{"compound": "LiCNS", "space_group": "Pnma, orthorhombic", "method": "PBEsol", "volume [Å³ per atom]": 14.6}